Formula & Space group & Case & Theory & Remark & Result \\
\hline
InAl7N8 & Cm & Pt on Al's site, an ordered alloy, on the 2a site with 4 N neighbours at a mean 1.91 Å & r2SCAN meta-GGA & the spin is unsure & local magnetic moment on the Pt atom in charge state +1, within its PAW sphere 0.88 μ_B; local magnetic moment on the Pt atom in charge state 0, within its PAW sphere 1.39 μ_B; local magnetic moment on the Pt atom in charge state -2, within its PAW sphere 0.53 μ_B \\
TiN & Fm$\bar{3}$m & freestanding nanowire (growth direction [111], diameter 0.63 nm), 24 atoms per unit cell, composition Ti$_{12}$N$_{12}$, T = 300 K, transport along the wire axis & PBEsol on rescaled r²SCAN geometries & not checked against measurements & ballistic conductance for a Fermi level shift of -0.2 eV 1.35 G₀; ballistic conductance for a Fermi level shift of -0.1 eV 1.15 G₀; ballistic conductance for a Fermi level shift of +0.1 eV 1.86 G₀; ballistic conductance for a Fermi level shift of +0.2 eV 1.52 G₀ \\
isolated Ag adatom on Ir(111) under 1.5% biaxial tensile strain & - & - & r²SCAN+rVV10 & - & nearest Ir neighbor distance at the minimum-energy binding site 2.72 Å; adatom height at the lowest-energy site, relative to the outermost atom of the clean surface 2.18 Å; Bader charge in the ground-state adsorption site 0.24 e; absolute value of the Hirshfeld-projected spin moment on the adatom, most stable site 0.00 μ_B; hcp−fcc hollow-site energy difference 0.040 eV \\
dimerized Si(100) (2×1) with a monolayer of H, one on each dimer atom & - & surface Si atom (bonded to 3 Si, and to Sb of the adsorbate; level with the adsorbate-free surface's top heavy atom) beside the adsorbed product of the step Si-H* + Sb(OEt)3 → Si-Sb(OEt)2* + EtOH, surface concentration Γ = 0.85 nm⁻² & PBEsol ΔSCF on r²SCAN+rVV10 geometries & its lab check passed, but had no case like this; the product may have lower forms; less sure, as electrons probably drifted into a level that the hole pulls down & Si 2p3/2 binding energy (referenced to the vacuum level of the adsorbate-free surface, calibrated to one measured line) 104.08 eV; Si 2p3/2 BE shift from the substrate signal 0.09 eV \\